First-principles data

* NH2/OH/NH-terminated amorphous Si2N2O (1.7, 3.4 and 3.4 groups/nm², respectively), reaction O-H* + Si2H6 → O-SiH3* + SiH4, 1.18 nm² supercell, gas pressure 10 Pa: transition-state theory on r²SCAN+rVV10 (remark: this method missed its lab check on sticking probabilities; its edge-sharing tetrahedra may be unusually reactive; one patch of a glass that a learned potential made; the slab has a lower form; with estimated vibrations) log10 of the site-normalized net reaction rate in s⁻¹ at 150 °C, with competing channels neglected -14.2, log10 of the site-normalized net reaction rate in s⁻¹ at 250 °C, with competing channels neglected -11.5, log10 of the site-normalized net reaction rate in s⁻¹ at 350 °C, with competing channels neglected -9.6, log10 of the site-normalized net reaction rate in s⁻¹ at 450 °C, with competing channels neglected -8.2
* the reaction SiCl4* → SiCl3* + Cl* on Si/Ti-terminated C54-TiSi2(131) (axes a < b < c): RPBE//rev-vdW-DF2 (remark: not checked against measurements) reaction energy E_rxn, non-interacting separate adsorbates -2.22 eV
* hcp Ru(11-20) with a flat, clean surface, (1×1) slab: PBEsol + Boltzmann transport (remark: the same calculation in r2SCAN missed its lab check) surface diffuseness 1 − p (0 = fully specular) 0.633, (ρ_film − ρ0)·t/2 for a thick film with two identical surfaces, averaged over current directions 4.89 μΩ cm nm, (ρ − ρ_bulk)·d per surface of a thick film, current parallel to [0001] 2.70 μΩ cm nm, (ρ − ρ_bulk)·d per surface of a thick film, current parallel to [1-100] 7.09 μΩ cm nm, complement of the specularity parameter, 1 - p, before structural relaxation (0 for specular scattering) 0.635, excess resistivity × film thickness per surface, thick-film limit, assuming completely diffuse surface scattering 7.73 μΩ cm nm
* CsCl-type MgPd (space group Pm-3m), r2SCAN-optimized geometry: r²SCAN with spin–orbit coupling + Boltzmann transport with a constant relaxation time (remark: the same calculation in r2SCAN missed its lab check on Hall coefficients for a constant mean free path; the lattice has imaginary phonons at 295 K in one or more functionals) 295 K ordinary Hall coeff. (low field, − for electrons, + for holes) -0.309 ×10⁻¹⁰ m³/C
* isolated Ir adatom on Cu(110) under 3% biaxial tensile strain: transition-state theory on r²SCAN+rVV10 (remark: not checked against measurements; the adatom is metastable, as it's lower once it enters or rearranges the surface) jump rate per path along the easiest diffusion direction at 25 °C 2500 s⁻¹, jump rate per path along the easiest diffusion direction at 100 °C 150000 s⁻¹, jump rate per path along the easiest diffusion direction at 250 °C 1.7e+07 s⁻¹, jump rate per path along the easiest diffusion direction at 400 °C 2.3e+08 s⁻¹
* gas-phase reaction Al(Me-amd)(C2H5)2 → Al(C2H5)2 + Me-amd, Me-amd: N,N'-dimethylacetamidinate: ωB97M-V//PBE0-D3(BJ) (remark: not checked against measurements) molar enthalpy of reaction at 298 K 510.0 kJ mol⁻¹
* aqueous cleavage of the Si-H bond of Si(OSiH3)3-H (a cluster model of silicon's native oxide) by HF2⁻ with NH4⁺, 1 M pre-complexed etchant, +3 explicit H2O, associative route: ωB97M-V/SMD//B3LYP-D4 (remark: this method missed its lab check; the change with temperature is unreliable) ΔG‡ at 80 °C (maximum rise in G from the reactants or any prior minimum) 89.5 kJ mol⁻¹, log₁₀(k_TST/s⁻¹) per bond (80 °C, [preassociated etchant] = 1 M) -0.4
* surface reaction SiClOC(CH3)(CHC(CH3)(O))(ads) → acac(ads) + SiCl(ads) on NiSi2(111) with Si termination, acac: acetylacetonate: r²SCAN+rVV10//rev-vdW-DF2 (remark: the same calculation in rev-vdW-DF2 missed its lab check) ETS − EIS, with the adsorbed reactant as initial state 1.36 eV
* a-In–Ga–Zn–O with cation ratio In:Ga:Zn = 10:1:1, Ga atom (bonded to 4 O; to 5 O without the defect; 2.52 Å from the defect) at an O vacancy (charge +2; the missing O was bonded to 2 In, 1 Ga and 1 Zn; nearest metals Zn at 1.9 Å, In at 2.3 Å, In at 2.5 Å, Ga at 2.5 Å and Ga at 3.6 Å): DFT (r2SCAN) (remark: such values missed their lab check; a learned potential made the glass) C_Q(⁷¹Ga) 21.8 MHz, EFG asymmetry parameter η 0.68
* monoclinic IGZO (InGaZnO4) (space group P2/m), defect pair of a missing O atom and a Zn-on-Ga antisite, +1 charge state, Ga and Zn arranged in ordered rows, O site with distances O–Ga 1.88–2.15 Å (×2) and O–Zn 1.97 Å (×2): DFT (r2SCAN) atoms-in-molecules (AIM) charge of one oxygen atom 4.5 Å from the defect's center -1.30 e
* Cl substituting for Al at the metastable form of the coincidence interface of Al3Sc(111) with N-terminated wurtzite AlN(000-1), substituting on the most compressed Al site, one solute atom per 1.16 nm², matched at 4:13 surface cells, rotated by 13.9°, AlN strained by 3.2% and 3.2%: DFT (r2SCAN) (remark: not checked against measurements; an idealized interface, with no sites tried inside the AlN; the clean interface may be only metastable) segregation energy relative to a substitutional site in bulk Al3Sc (negative = favorable segregation) -1.61 eV
* gaseous InCl3(NH3)⁻, doublet, anion of: amminetrichloroindium: ωB97X-D3(BJ) zero-point vibrational energy 1.107 eV, lowest harmonic vibrational wavenumber 51 cm-1, largest harmonic wavenumber 3649 cm-1
* a-In–Ga–Zn–O with cation ratio In:Ga:Zn = 3:1:1, O atom (neighbours Zn at 1.93 Å (which has 4 O), Zn at 1.94 Å (4 O), Zn at 1.96 Å (4 O), In at 2.09 Å (5 O); 2.98 Å from the defect) at an O vacancy (charge +2; the missing O was bonded to 2 In and 2 Zn; nearest metals Zn at 2.2 Å, Zn at 2.7 Å, In at 2.9 Å, Ga at 3.1 Å and Ga at 3.1 Å), broadened by 1 eV, energy scale aligned to the experimental peak of ZnO: LAK with a full core hole on r²SCAN geometries (remark: not checked against measurements; a learned potential made the glass) σ_peak (O K-edge absorption, 1st of 3 peaks) 0.62 Mb, O K-edge absorption cross section at the 2nd of 3 peaks 1.19 Mb, σ_peak (O K-edge XAS, peak 3 of 3) 0.52 Mb
* wurtzite zinc oxide, Ru at an interstitial site, optimal growth conditions for doping, Ru at 0 eV on a chemical-potential scale where the pure element is 0: r²SCAN with HSE06 band edges (remark: a lower state may be missing; not checked against measurements) defect formation energy of the +2 charge state for EF at the valence band edge 1.28 eV, defect formation energy of the +1 charge state for EF at the valence band edge 3.40 eV, defect formation energy of the 0 charge state for EF at the valence band edge 5.83 eV, formation energy (EF = Eg/2) 3.82 eV
* cluster of 3 Al atoms on adsorbate-free Ge(100) in the p(2×2) buckled-dimer reconstruction, unreacted with the surface: DFT (PBEsol) (remark: the same calculation in r2SCAN+rVV10 missed its lab check; may include a change of the surface itself) energy of the heaped or upright form less the flat-lying form 1.64 eV
* HfO2, orthorhombic, space group Pbcn (No. 60), +3% biaxial strain relative to the polar phase's (011) plane, lowest-energy orientation for this phase: r²SCAN+rVV10 cell volume divided by the number of cation sites 36.55 Å3, in-plane film stress, averaged over the two in-plane directions (tensile > 0) 0.3 GPa
* gaseous Si(nPr)Cl2, name: dichloro(propyl)silicon: PBE0-D3(BJ)//ωB97X-D3(BJ) (remark: this method's mean absolute error is over its lab check's limit) adiabatic electron affinity 2.07 eV
* reaction 3 MoO2Br2(g) + 5 Si2Cl6(g) + 15 H2(g) → Mo3Si(s) + 3 SiBr2(g) + 6 SiO(g) + 30 HCl(g): optB88-vdW//rev-vdW-DF2 (remark: this method missed its lab check, putting depositions too far uphill) ΔE_elec of reaction 32.85 eV, reaction free energy at 200 °C with each gas at 1 bar 20.45 eV, reaction free energy at 300 °C with each gas at 1 bar 17.96 eV, reaction free energy at 400 °C with each gas at 1 bar 15.52 eV
* amorphous In-Ga-Zn oxide (In:Ga:Zn = 4:1:1), O atom (bonded to 3 In and 1 Ga; 2.45 Å from the defect) at interstitial H (charge +1; as a hydroxyl; nearest metals In at 2.6 Å, Zn at 2.6 Å, In at 2.7 Å, In at 2.8 Å and Ga at 3.2 Å): DFT (r2SCAN) (remark: not checked against measurements; a learned potential made the glass; without the cell's charged background, about 0.2 eV higher per unit of positive charge; with the core hole its sign may differ) O 1s binding energy shift without final-state effects, relative to the O average in the defect-free film 0.61 eV, defect-induced initial-state shift in the O 1s binding energy of the same atom 0.01 eV
* interface between fcc Rh(111) and MoSi2(110) (space group C11b), stack given from the bottom up, 3/1 in-plane cell matching, maximum strain 1.6%, parallel close-packed rows: DFT (r2SCAN) (remark: an idealized interface) interlayer spacing between the lower Rh and the upper MoSi2 2.13 Å, nearest-neighbour Rh–Si distance from the lower Rh to the upper MoSi2 2.34 Å, nearest-neighbour Rh–Mo distance from the lower Rh to the upper MoSi2 2.65 Å
* the reaction HfCl3* → HfCl2* + Cl* on Hf/N-terminated HfN(100): r²SCAN+rVV10//rev-vdW-DF2 (remark: the same calculation in rev-vdW-DF2 missed its lab check; the program warned about an electronic state) ETS − EIS, with the adsorbed reactant as initial state 0.46 eV
* aqueous cleavage of the Zn-O bond of Zn(OH)(H2O)2-OZn(OH)(H2O)2 (a cluster model of an oxide of In, Ga, Zn or Sn, such as IGZO or ITO) by F⁻, 1 M etchant, 3 more waters treated explicitly, bond from the metal to the incoming group forms first: LC-ωPBE-D3(BJ)/SMD//B3LYP-D4 (remark: this method missed its lab check; includes the metal's uptake of water; the metal may hold too few waters; forms with a further bridge, which can be much lower, were left out) relative Gibbs energy of the pre-reactive complex (25 °C, separated reactants as zero) 1.5 kJ mol⁻¹, activation free energy from the separated reactants to the first transition state (Zn–F bond formation) at 25 °C 26.8 kJ mol⁻¹, G(intermediate) − G(separated reactants) at 25 °C (bond intact, new non-aqua ligand on the metal) 3.1 kJ mol⁻¹, Gibbs energy of the Zn–O cleavage transition state (TS2) at 25 °C measured from the reactants at infinite separation 33.9 kJ mol⁻¹, free energy of the product complex with respect to the isolated reactants at 25 °C 16.8 kJ mol⁻¹
* gaseous Me2O, name: dimethyl ether: ωB97X-D3(BJ) Hirshfeld charge on each CH3 group 0.09 e, net Hirshfeld charge on the O atom -0.19 e
* bulk ZrF4 (space group C2/c), etch reaction ZrF4(s) + 4 HCl(g) → ZrCl4(g) + 4 HF(g): ωB97M-V//r²SCAN+rVV10 (remark: only r2SCAN+rVV10 has a lab check's verdict) overall energy of reaction per atom etched 3.50 eV
* insertion channel of the gas-phase SiH2 + RhH(CO)4 reaction leading to Rh(SiH3)(CO)4: r²SCAN-D4//ωB97X-D3(BJ) (remark: the same calculation in ωB97M-V missed its lab check on activation energies; a lower saddle may exist) TS enthalpy at 298 K relative to separated reactants (singlet pathway, step 2 of 2) -99.5 kJ mol⁻¹
* α-cristobalite SiO2(101) with 4.9 single silanols per nm², reaction O-HfI3* + NH3 → O-HfI2(NH2)* + HI (co-reactant's ligand exchange; following O-H* + HfI4 → O-HfI3* + HI; the grafted Hf is bonded to one O and one OH of the surface), 1.63 nm² cell: transition-state theory on rev-vdW-DF2//r²SCAN+rVV10 (remark: r2SCAN+rVV10 missed its lab check on barriers; a lower path may exist; the products lie above the transition state) log10 r (r in s⁻¹ per free site), from the gas phase at 1 Torr and 200 °C -2.4, log10 r (r in s⁻¹ per free site), from the gas phase at 1 Torr and 300 °C -1.7, log10 r (r in s⁻¹ per free site), from the gas phase at 1 Torr and 400 °C -1.1, log k (base 10, s⁻¹) referenced to the adsorbed state, T = 100 °C -6.1, log k (base 10, s⁻¹) referenced to the adsorbed state, T = 200 °C -2.1, log k (base 10, s⁻¹) referenced to the adsorbed state, T = 300 °C 0.4
* bare TiN(100) surface, reaction Ru(EtCp)(dmpd) → Ru(EtCp)* + dmpd* (Ru(EtCp)(dmpd) = (2,4-dimethylpentadienyl)(ethylcyclopentadienyl)ruthenium) at a full inhibitor layer of butanal (bound by butanal → C4H7O* + ½ H2; 5.6 per nm²), less one molecule per cell,, 1.78 nm² supercell, gas pressure 10 Pa: transition-state theory on rev-vdW-DF2//r²SCAN+rVV10 (remark: not checked against measurements; from a constrained structure, not a true saddle; the final products' energy is unknown; with estimated vibrations) log10 of the site-normalized net reaction rate in s⁻¹ at 150 °C, with competing channels neglected -65.2, log10 of the site-normalized net reaction rate in s⁻¹ at 250 °C, with competing channels neglected -53.0, log10 of the site-normalized net reaction rate in s⁻¹ at 350 °C, with competing channels neglected -44.7
* organosilicate glass (SiCOH) with one methyl group to each Si (modelled as Si22C22O33H66), one Ne atom, at one cell's lowest site, centred 2.54 Å from the nearest atom of the undisturbed glass, closest contact Ne to H 2.61 Å, at rest: r²SCAN+rVV10 (remark: the glass is a bond-switching model) net Bader charge of the neon atom -0.02 e, maximum displacement d_max of any glass atom 0.10 Å, strain energy of the glass network 0.00 eV
* two-atom system of uncharged F and Te in free space, lowest state found, E(AB) − E(A) − E(B): scalar-relativistic MP2 (remark: not checked against measurements) interaction energy ΔE_int at 1.1 Å 43.12 eV, interaction energy ΔE_int at 1.2 Å 23.66 eV, interaction energy ΔE_int at 1.3 Å 11.85 eV, interaction energy ΔE_int at 1.4 Å 4.792 eV, interaction energy ΔE_int at 1.5 Å 0.642 eV, interaction energy ΔE_int at 1.6 Å -1.718 eV
* dissociative (e,2e) reaction of gas-phase RuF leading to F⁺ and atomic Ru: ωB97M-V//ωB97X-D3(BJ) (remark: not checked against measurements; unsure, as CCSD(T) disagrees; includes a large, rough spin-orbit shift; an atom's spin-orbit lowering may be too small) reaction threshold energy from thermochemistry at 0 K 21.98 eV
* the gas-phase dissociation SiOFBr → SiOF + Br: B2GP-PLYP-D3(BJ)//ωB97X-D3(BJ) (remark: not checked against measurements) D_0 3.62 eV
* In-Ga-O in the amorphous phase (In:Ga at. ratio 2:1), O atom (bonded to 3 In and 1 Ga; 3.33 Å from the defect) at an O vacancy (charge +2; the missing O was bonded to 1 In and 2 Ga; nearest metals Ga at 2.1 Å, In at 2.4 Å, Ga at 2.6 Å, In at 3.3 Å and In at 3.3 Å): HSE06 on r²SCAN geometries (remark: such values missed their lab check; a learned potential made the glass) C_Q (e²qQ/h) of ¹⁷O 1.55 MHz